First-principles data

At the GGA-PBEsol level, Ru2Co3Si10 in R-3m shows a DOS within ~0.4 eV of EF of 0.384 states/eV per atom.